Computed values

BaZn2Al2Ga3 [Cm, no. 8] was studied in r2SCAN, where its mean distance from Al to its 2 nearest neighbours equals 2.575 Å and its mean distance from Ga to its 2 nearest neighbours equals 2.615 Å. ordered Hg0.75Zn0.25S [P-43m, no. 215] was studied in DD-r2SCANH, where its calculated widest gap near the Fermi level equals 1.035 eV and its calculated gap between filled and empty levels equals 1.035 eV. YIr2P2 [P4/nmm] was studied in HSE06 (remark: doubtful: it includes the strain energy of another functional's geometry), where its energy of formation equals -1.19 eV per atom. Within PET-OMat-S (machine-learned potential), Al3Sc6InGa2N12 [P-1, no. 2] is found to have a bulk modulus of 201 GPa. Within PBEsol, ordered Cd0.5Zn0.5O(010) surface [Cmc21, no. 36] (19.0 Å film) is found to have a surface energy of 1.11 J/m². LaAg2Al3 [P6/mmm, no. 191] was studied in PBEsol, where its density of states within about 0.4 eV of the Fermi level equals 0.327 states/eV per atom. Within r2SCAN, K2Ba2Hg2BiSb [P-4m2, no. 115] is found to have a volume of 36.6 Å³ per atom. The Sn_Se defect in B4 MgSe (1 in 24) was studied in PBEsol+SOC, where its net spin moment of the cell equals 1.95 μB, its largest spin moment on one atom equals 0.541 μB and its largest orbital moment on one atom, in size equals 0.246 μB. Within TM, Ta2W [P-3m1, no. 164] is found to have a calculated band gap of 0.00 eV. Zr3CAs [Cmcm, no. 63] was studied in r2SCAN, where its density of states within about 0.4 eV of the Fermi level equals 0.398 states/eV per atom. Within PET-OMat-S (machine-learned potential), Ca2Mg3Y [P4/mmm, no. 123] is found to have an elastic constant C44 of 26.27 GPa, a Poisson's ratio (Hill average) of 0.275, a longitudinal speed of sound in a polycrystal of 4.610 km/s, a transverse speed of sound in a polycrystal of 2.567 km/s and an elastic Debye temperature of 274.5 K. Within BLYP, SrAu2SnS4 [I222, no. 23] (remark: doubtful: it includes the strain energy of another functional's geometry) is found to have an energy of formation of -0.74 eV per atom.